Computed values

According to DFT (PBEsol), Al₃Ni₂Co (space group P4/mmm) (+1% biaxial strain in the (001) plane) has a magnetic moment of 0.06 μB/atom.
At the DFT (PBEsol) level, CuLi₂AgS₂ (space group P6̄m2) (on the lattice of NaLi2CuS2) shows a mean distance to the nearest neighbour of 2.558 Å and a mean distance from the Ag site to its 3 nearest neighbours of 2.420 Å.